Mo2RuNi (space group Pmm2)
functional: r2SCAN
atomic volume: 13.8 Å³ per atom

MgHfPd (space group #129)
functional: optB88-vdW
remark: doubtful: it includes the strain energy of another functional's geometry
enthalpy of formation: -0.56 eV per atom